{"compound": "molybdenite (MoS2)", "space_group": "P63/mmc, no. 194", "system": "(C_S + Cl_S) complex, 2H stacking, experimental cell dimensions, defect charge +1, trigonal C3v configuration", "method": "PBEsol", "mean C–Mo distance (defect C to 3 Mo neighbours) [Å]": 2.011}